Calculated properties

Mo(NO)* → Mo* + NO* on the Mo(321) surface by RPBE//rev-vdW-DF2 (remark: this method puts whole depositions too far uphill; a ligand is bound by another atom than usual) -> reaction energy with each species adsorbed separately 0.08 eV
the reaction SiIOH* → OH* + SiI* on Ru/Si-terminated CsCl-type RuSi(110) by harmonic transition-state theory on optB88-vdW//rev-vdW-DF2 (remark: the same calculation in rev-vdW-DF2 missed its lab check on barriers; the saddle has no imaginary mode on a rigid slab) -> log10 of the rate constant of the forward reaction in s⁻¹ at 200 °C 2.1, log10 of the rate constant of the forward reaction in s⁻¹ at 300 °C 3.8, log10 of the rate constant of the forward reaction in s⁻¹ at 400 °C 5.0, log₁₀(k_−1/s⁻¹), reverse step, per site with θ = 1 for each reacting adsorbate, T = 300 °C 9.2
NaSn2As2 [R-3m], r2SCAN structure by DFT-PBEsol (remark: without dispersion, so weakly bound layers or chains may lie too far apart) -> ρ₀λ product along a (constant mean free path approximation) 27.6 ×10⁻¹⁶ Ω m², ρ₀λ product along c (constant mean free path approximation) 51.2 ×10⁻¹⁶ Ω m², product of bulk resistivity and electron mean free path ρ_0λ (constant λ, conductivity averaged over directions) 32.6 ×10⁻¹⁶ Ω m²
amorphous mixed oxide of indium, gallium and zinc in the atomic proportions 5:1:3, O atom (bonded to 2 In and 2 Zn at 1.94 to 2.37 Å), defect-free, melt-quenched sample 4 by LAK on r2SCAN geometries (remark: such values missed their lab check; a learned potential made the glass) -> ¹⁷O quadrupole coupling constant (C_Q) 2.29 MHz